Computed values

[r2SCAN shifted to the HSE06 gap] SrSF (No. 12): onset of direct absorption at 1 per μm = 4.00 eV, calculated onset above band gap = 0.07 eV, onset of direct absorption at 10 per μm = 4.36 eV, direct absorption at 589 nm = 0.00 per μm, efficiency of an ideal solar cell 0.5 μm thick by direct absorption = 0.0 %
[r²SCAN] Pt4RhBa2Sb3 (No. 115): sizes of spin moments (with spin-orbit coupling, Rh) = 0.82 μB, net spin moment (with spin-orbit coupling) = 1.13 μB per formula unit
[r2SCAN shifted to the HSE06 gap] PuNpLi2S4 (No. 10): refractive index at 589 nm (at 13° from c) = 2.42, refractive index at 589 nm (at 33° from a) = 2.34, refractive index at 589 nm (along b) = 2.86
[r²SCAN] CdHg2Am (No. 225): nearest neighbours (Am–Hg) = 3.16 Å, nearest neighbours (Hg–Cd) = 3.16 Å
[r²SCAN] Ni4Mo (No. 87): reflectance (450 nm) = 69 %, reflectance (550 nm) = 69 %, reflectance (633 nm) = 67 %, reflectance (650 nm) = 66 %
[r2SCAN shifted to the HSE06 gap] K2NiF4-type strontium orthostannate (No. 139): refractive index at 589 nm (across c) = 1.87, refractive index at 589 nm (along c) = 1.90
[r2SCAN+rVV10] PdCuS6 (No. 2): nearest neighbours (S–S) = 1.97 Å, nearest neighbours (Cu–S) = 2.31 Å, nearest neighbours (Pd–S) = 2.33 Å
[r²SCAN] BePd6Sb2 (No. 189): field gradient Vzz (Be) = -0.10 ×10²¹ V/m², field gradient's asymmetry (Be) = 0.00, quadrupole coupling size (Be) = 0.132 MHz, highest NQR line (Be) = 0.066 MHz, field gradient Vzz (Sb) = 11.0 ×10²¹ V/m², field gradient's asymmetry (Sb) = 0.00